Computed values

PBEsol predicts that Cs2NiTe2 (C2/m) has a mean distance between the nickel site and the 4 closest atoms of 2.525 Å.